Simulation summary

compound & space group & system & theory & remark & result \\
\hline
Tl2HfSe3 & P21/m & N on Se's site, site 2e at 0.69 0.25 0.01 & r2SCAN+rVV10 with HSE06 band edges & - & ε(0/1-) − Ev 0.01 eV \\
BaW2TeO9 & P21 & Nb(W), position 2a, x/a = 0.28, y/b = 0.52, z/c = 0.26 & hybrid DFT (HSE06) & - & ε(1+/1-) − Ev 1.22 eV; Ec − ε(1+/1-) 3.39 eV \\
AgCuZnSnSe4 & I-4 & V(Cu) & hybrid DFT (HSE06) & - & ε(0/1-) − Ev 0.03 eV; Ec − ε(0/1-) 0.76 eV \\
m-HfO2 & - & Sn(Hf)-C(O) complex & PBE0 & some electrons of C_O–Sn_Hf(-4) may be the host's own & ε(2-/4-) − Ev 5.97 eV \\
Ba2Si & Pnma & K(Ba), multiplicity 4, Wyckoff letter c, fractional position 0.02, 0.25, 0.17 & hybrid DFT (HSE06) & - & ε(0/1-) − Ev 0.00 eV; Ec − ε(0/1-) 0.30 eV \\
K3VO3S & P21/m & S(i) & r2SCAN with HSE06 band edges & - & ε(2+/1+) − Ev 0.59 eV; Ec − ε(2+/1+) 3.74 eV; ε(1+/0) − Ev 0.60 eV; Ec − ε(1+/0) 3.74 eV; ε(1-/2-) − Ev 3.70 eV; Ec − ε(1-/2-) 0.63 eV \\
RbMoO3(IO3) & Pna21 & C(O), position 4a, x/a = 0.06, y/b = 0.52, z/c = 0.97 & hybrid DFT (HSE06) & - & ε(4+/3+) − Ev 2.19 eV; Ec − ε(4+/3+) 1.57 eV; ε(3+/2+) − Ev 2.72 eV; Ec − ε(3+/2+) 1.04 eV; ε(2+/0) − Ev 2.94 eV; Ec − ε(2+/0) 0.82 eV \\
Li3HoSb2 & P-3m1 & O(Sb) & r2SCAN with HSE06 band edges & 4f levels left out & ε(1+/0) − Ev 0.07 eV; Ec − ε(1+/0) 0.07 eV \\